Simulation summary

Calculations on Li2InGaSe4 [I-42m] with SOGGA yield a bulk modulus B of 19 GPa.
Calculations on hexagonal TeSb2 [P-3m1] (at 1 GPa) with r2SCAN+D3(BJ) yield an atomic volume of 30.8 Å^3/atom.